* SrLaB₁₂ (space group No. 123): r²SCAN C11 466 GPa, C12 19.7 GPa, C13 18.6 GPa, C33 463 GPa, C44 91.3 GPa, C66 90.5 GPa
* CaPd₆Ga₄ (space group No. 187): r²SCAN Re(ε) at 633 nm -6.0, absorptive part ε2 of the complex permittivity for 633 nm light 16
* PtGe₂ (space group No. 14): r²SCAN reflectance at a wavelength of 450 nm 46 %, reflectance at a wavelength of 550 nm 45 %, reflectance at a wavelength of 633 nm 49 %, reflectance at a wavelength of 650 nm 51 %
* Ag5Au7 (space group C2/m): r²SCAN unscreened intraband plasma energy 7.56 eV, lowest bare plasma energy over all polarisations 7.43 eV, negative of the ratio of the real to the imaginary part of the permittivity at 633 nm 6.2, total solar absorptance of an opaque surface 17 %, T_vis of a 10 nm film 64 %, hyperbolic spectral bandwidth Δ(ħω) 0.00 eV
* Sc₄Ni₃Ru (space group No. 123): r²SCAN ρλ product along the least favorable axis 11.8 ×10⁻¹⁶ Ω m²
* LiMg2MnO4 (space group I-4m2): r2SCAN+U Mn atomic magnetic moment μ(Mn) 3.45 Bohr magnetons
* CaMn2(P2O7)2 (space group P1): r2SCAN+U energy above the ground-state hull 49 meV per atom, mass density 3.04 g/cm^3
* brannerite-type ZnV₂O₆ (space group No. 12): r2SCAN shifted to the HSE06 gap optical absorption edge at 1 μm⁻¹ (direct transitions only) 3.86 eV, computed absorption onset relative to the band gap 0.04 eV, optical absorption edge at 10 μm⁻¹ (direct transitions only) 4.35 eV, direct absorption coefficient at 589 nm 0.00 per μm, ideal solar cell efficiency for a 0.5 μm thick absorber with direct absorption only 0.1 %
* Ag₅AsSe₄Cl₂ (space group No. 38): r2SCAN with spin–orbit coupling r2SCAN band gap with spin-orbit coupling 0.80 eV
* Sc₃PtGa₂ (space group No. 123): r²SCAN shear modulus μ 45.2 GPa, E 118 GPa, Poisson's ratio (μ) 0.30, mass density 7.08 g/cm^3, incompressibility K 99.6 GPa, universal anisotropy index A^U 1.3
* NaLi₂SiF₈ (space group No. 10): r²SCAN energy separation between the spin-up and spin-down valence-band maxima 0.04 eV
* Ac₃PN₅ (space group No. 140): HSE06 magnitude of the largest N magnetic moment within atomic spheres 0.33 Bohr magnetons